{"compound": "orthorhombic ZrSc2O", "space_group": "Cmmm, no. 65", "method": "DFT (LDA)", "electronic density of states near the Fermi level (within about 0.4 eV) [states/eV per atom]": 0.930}